First-principles data

We ran r2SCAN meta-GGA on GeSi3 (R-3m) and found that its B0 is 91 GPa.
We ran G0W0 from r²SCAN, with the vacuum from r²SCAN on a (110)-oriented tetragonal RbAlTe2 surface (I4/mcm, #140) (against: water) and found that its IP (G0W0) is 4.36 eV and its G0W0 electron affinity is 0.94 eV.